When an In atom (bonded to 5 O and 1 H; to 5 O without the defect; 2.21 Å from the defect) at an O vacancy holding one H (charge +1; as H on metal; the missing O was bonded to 4 In; nearest metals In at 2.0 Å, In at 2.5 Å, In at 2.6 Å, In at 3.0 Å and In at 3.7 Å) in a-In<sub>2</sub>O<sub>3</sub> is calculated with r2SCAN (remark: not checked against measurements; a learned potential made the glass; without the cell's charged background, about 0.2 eV higher per unit of positive charge; with the core hole its sign may differ), the initial-state ΔBE(In 1s) vs. the In mean in the defect-free film is 0.19 eV and the initial-state indium 1s core-electron binding energy minus that of the same atom without the defect is 0.04 eV.

When an In atom (bonded to 5 O; 3.83 Å from the defect) at interstitial H (charge -1; as a hydroxyl; nearest metals Zn at 2.4 Å, Ga at 2.4 Å, Zn at 2.7 Å, In at 3.1 Å and In at 3.3 Å) in amorphous InGaZnO4 is calculated with r2SCAN (remark: not checked against measurements; a learned potential made the glass; metals trap two of the electrons, and in HSE06 such forms are almost never as stable as charge +1; includes a lasting rearrangement of the glass; without the cell's charged background, about 0.2 eV higher per unit of positive charge; with the core hole its sign may differ), the initial-state ΔBE(In 1s) vs. the In mean in the defect-free film is 0.29 eV and the initial-state indium 1s core-electron binding energy minus that of the same atom without the defect is 0.19 eV.

When an In atom (bonded to 6 O; 3.92 Å from the defect) at interstitial H (charge -1; as H on metal; nearest metals In at 1.8 Å, In at 2.1 Å, Ga at 2.9 Å, In at 3.6 Å and In at 3.7 Å) in amorphous In-Ga-Zn-O (In:Ga:Zn = 10:1:1) is calculated with r2SCAN (remark: not checked against measurements; a learned potential made the glass; usually not the lowest form at this charge; without the cell's charged background, about 0.2 eV higher per unit of positive charge; with the core hole its sign may differ), the initial-state ΔBE(In 1s) vs. the In mean in the defect-free film is -0.46 eV and the initial-state indium 1s core-electron binding energy minus that of the same atom without the defect is -0.35 eV.

We ran r2SCAN on an In atom (bonded to 5 O; to 6 O without the defect; 3.89 Å from the defect) at interstitial H (charge -1; as a hydroxyl; nearest metals Ga at 2.5 Å, In at 2.7 Å, Ga at 2.8 Å, In at 3.0 Å and Zn at 3.1 Å) in amorphous In-Ga-Zn-O (In:Ga:Zn = 1:1:2) (remark: not checked against measurements; a learned potential made the glass; the structure isn't a minimum in HSE06; metals trap two of the electrons, and in HSE06 such forms are almost never as stable as charge +1; includes a lasting rearrangement of the glass; without the cell's charged background, about 0.2 eV higher per unit of positive charge; with the core hole its sign may differ) and found that its initial-state ΔBE(In 1s) vs. the In mean in the defect-free film is -0.15 eV and its initial-state indium 1s core-electron binding energy minus that of the same atom without the defect is 0.22 eV.

When an In atom (bonded to 6 O; 3.81 Å from the defect) at an O vacancy holding one H (charge +1; as H on metal; the missing O was bonded to 3 In and 1 Ga; nearest metals Ga at 1.7 Å, In at 2.2 Å, In at 2.5 Å, Ga at 3.3 Å and In at 3.4 Å) in amorphous indium gallium oxide with an atomic In:Ga ratio of 3:1 is calculated with r2SCAN (remark: not checked against measurements; a learned potential made the glass; without the cell's charged background, about 0.2 eV higher per unit of positive charge; with the core hole its sign may differ), the initial-state ΔBE(In 1s) vs. the In mean in the defect-free film is -0.11 eV and the initial-state indium 1s core-electron binding energy minus that of the same atom without the defect is 0.07 eV.

When an In atom (bonded to 5 O; to 6 O without the defect; 2.17 Å from the defect) at an O vacancy (charge 0; the missing O was bonded to 1 In and 3 Zn; nearest metals Zn at 1.7 Å, Zn at 1.8 Å, Zn at 2.1 Å, In at 2.2 Å and Zn at 2.9 Å) in amorphous indium zinc oxide with an atomic In:Zn ratio of 1:5 is calculated with r2SCAN (remark: not checked against measurements; a learned potential made the glass; it may ionize in a larger cell; with the core hole its sign may differ), the initial-state ΔBE(In 1s) vs. the In mean in the defect-free film is 0.51 eV and the initial-state indium 1s core-electron binding energy minus that of the same atom without the defect is 0.51 eV.

When an In atom (bonded to 6 O; 2.66 Å from the defect) at interstitial H (charge -1; as a hydroxyl; nearest metals In at 2.6 Å, In at 2.7 Å, Ga at 2.9 Å, Ga at 3.0 Å and Ga at 3.2 Å) in amorphous indium gallium oxide with an atomic In:Ga ratio of 1:2 is calculated with r2SCAN (remark: not checked against measurements; a learned potential made the glass; metals trap two of the electrons, and in HSE06 such forms are almost never as stable as charge +1; includes a lasting rearrangement of the glass; without the cell's charged background, about 0.2 eV higher per unit of positive charge; with the core hole its sign may differ), the initial-state ΔBE(In 1s) vs. the In mean in the defect-free film is 0.38 eV and the initial-state indium 1s core-electron binding energy minus that of the same atom without the defect is -0.14 eV.

We ran r2SCAN on an In atom (bonded to 6 O; 2.74 Å from the defect) at interstitial H (charge +1; as a hydroxyl; nearest metals Zn at 2.3 Å, In at 2.6 Å, In at 2.7 Å, In at 2.8 Å and In at 2.8 Å) in amorphous indium zinc oxide with an atomic In:Zn ratio of 2:1 (remark: not checked against measurements; a learned potential made the glass; without the cell's charged background, about 0.2 eV higher per unit of positive charge; with the core hole its sign may differ) and found that its initial-state ΔBE(In 1s) vs. the In mean in the defect-free film is -0.02 eV and its initial-state indium 1s core-electron binding energy minus that of the same atom without the defect is 0.01 eV.